{"compound": "rock-salt LaAs", "system": "neutral missing As atom (VAs), 32-atom cell", "method": "DFT (PBE)", "mean outward shift of the defect site's first shell of neighbours [Å]": 0.090, "largest shift of a host atom [Å]": 0.090}
{"compound": "CdInAlO4", "space_group": "Imma", "system": "neutral Cd vacancy, 28-atom cell", "method": "DFT (PBE)", "mean outward shift of the defect site's first shell of neighbours [Å]": 0.090, "largest shift of a host atom [Å]": 0.164}
{"compound": "TeSe", "space_group": "No. 3", "system": "neutral antisite Se on the Te sublattice (SeTe) (next to 1 Se and 1 Te), 24-atom cell", "method": "r2SCAN+D3(BJ)", "mean outward shift of the defect site's first shell of neighbours [Å]": -0.075, "largest shift of a host atom [Å]": 0.093}
{"compound": "B2 ScCu", "space_group": "Pm-3m", "system": "neutral Sc vacancy, 32-atom cell", "method": "DFT (PBE)", "mean outward shift of the defect site's first shell of neighbours [Å]": 0.121, "largest shift of a host atom [Å]": 0.130}
{"compound": "Cu3P", "space_group": "P-3c1", "system": "neutral Cu vacancy (next to 9 Cu and 3 P), 24-atom cell", "method": "DFT (PBE)", "mean outward shift of the defect site's first shell of neighbours [Å]": -0.085, "largest shift of a host atom [Å]": 0.455}
{"compound": "In3Cu5O4", "space_group": "P2", "system": "neutral In vacancy (3-fold site), 24-atom cell", "method": "DFT (PBE)", "mean outward shift of the defect site's first shell of neighbours [Å]": -0.031, "largest shift of a host atom [Å]": 1.439}
{"compound": "SC16 GaAs", "space_group": "Pa-3", "system": "neutral Ga-on-As antisite, 32-atom cell", "method": "DFT (PBE)", "mean outward shift of the defect site's first shell of neighbours [Å]": -0.017, "largest shift of a host atom [Å]": 0.268}
{"compound": "stannite Cu2HgSnSe4", "system": "neutral antisite Se on the Sn sublattice (SeSn), 32-atom cell", "method": "r2SCAN meta-GGA", "mean outward shift of the defect site's first shell of neighbours [Å]": 0.041, "largest shift of a host atom [Å]": 0.117}
{"compound": "Ga5AlAs6", "space_group": "No. 146", "system": "neutral antisite Al on the As sublattice (AlAs) (site 3 of 4), 48-atom cell", "method": "DFT (PBE)", "mean outward shift of the defect site's first shell of neighbours [Å]": 0.019, "largest shift of a host atom [Å]": 0.082}
{"compound": "SnSi2O6", "space_group": "C2", "system": "neutral Sn vacancy, 36-atom cell", "method": "DFT (PBEsol)", "mean outward shift of the defect site's first shell of neighbours [Å]": 0.032, "largest shift of a host atom [Å]": 0.262}
{"compound": "BiSb3Te6", "space_group": "No. 8", "system": "neutral missing Te atom (VTe) (site 6 of 6), 30-atom cell", "method": "PBE+D3(BJ)", "mean outward shift of the defect site's first shell of neighbours [Å]": -0.153, "largest shift of a host atom [Å]": 0.331}
{"compound": "ordered WS0.25Se1.75", "space_group": "No. 156", "system": "neutral missing Se atom (VSe) (site 2 of 7), 36-atom cell", "method": "PBE+D3(BJ)", "mean outward shift of the defect site's first shell of neighbours [Å]": -0.055, "largest shift of a host atom [Å]": 0.061}
{"compound": "4H-SiC", "system": "neutral antisite C on the Si sublattice (CSi) (site 2 of 2), 32-atom cell", "method": "DFT (PBE)", "mean outward shift of the defect site's first shell of neighbours [Å]": -0.181, "largest shift of a host atom [Å]": 0.210}
{"compound": "Pt3SSe3Te2", "space_group": "No. 156", "system": "neutral missing Pt atom (VPt) (next to 6 Se), 36-atom cell", "method": "PBE+D3(BJ)", "mean outward shift of the defect site's first shell of neighbours [Å]": 0.130, "largest shift of a host atom [Å]": 0.184}
{"compound": "ZnO", "system": "neutral missing O atom (VO), 36-atom cell", "method": "DFT (PBE)", "mean outward shift of the defect site's first shell of neighbours [Å]": -0.185, "largest shift of a host atom [Å]": 0.221}
{"compound": "ordered Zr0.2Ti0.8N", "space_group": "No. 166", "system": "neutral missing Zr atom (VZr), 40-atom cell", "method": "r2SCAN meta-GGA", "mean outward shift of the defect site's first shell of neighbours [Å]": 0.038, "largest shift of a host atom [Å]": 0.081}